At the PBEsol level, a neutral Si interstitial in ThSi2 (P6/mmm) (24-atom cell) shows a density of electronic states g(E) within roughly 0.4 eV on either side of the Fermi level of 0.608 states/eV per atom.
According to PBEsol, substitutional Li on the Ni site (LiNi) in CoNiZn2 (Fm-3m) (substitution level 1/8) has a density of electronic states g(E) within roughly 0.4 eV on either side of the Fermi level of 0.759 states/eV per atom.
According to MVS, Ag substituting for Ti in rock-salt TiC (Fm-3m) (1 in 16) has a density of electronic states g(E) within roughly 0.4 eV on either side of the Fermi level of 0.181 states/eV per atom.
At the vdW-DF2 level, FeAl2B2 (P4/mbm) shows a density of electronic states g(E) within roughly 0.4 eV on either side of the Fermi level of 0.375 states/eV per atom, a spin polarization P close to the Fermi level of 1.03 % and a largest atomic spin magnetic moment of 0.090 μ_B.